formula; symmetry; method; result
NaAgAs; Imm2; r²SCAN; "λ × mean-squared phonon energy from r2SCAN (SOC correction included, if any) 67 meV²; ω_ln 11.6 meV"
CuAu-ordered GaAlAs2; P-4m2, #115; r2SCAN+rVV10; "G 46 GPa; Young modulus 115 GPa"